Computed values

* NdTeBr [Pmmn]: PBE (remark: 4f moments left out) net magnetization 0.00 μ_B/atom
* Ba8Sr4Au3 [P-3m1]: r2SCAN net magnetization 0.12 μ_B/atom
* LaFe2Co2 [I4/mmm]: PBE net magnetization 1.47 μ_B/atom
* ZrTa2B4 [Immm]: PBE net magnetization 0.00 μ_B/atom
* ReIr3 [Pm-3m]: PBE net magnetization 0.00 μ_B/atom
* ErHg [Pm-3m]: PBE (remark: 4f moments left out) net magnetization 0.00 μ_B/atom
* Na3Ni2SbO6 [C2/m]: r²SCAN+U net magnetization 0.00 μ_B/atom
* Ni2In-type MnCoSi: PBE net magnetization 0.00 μ_B/atom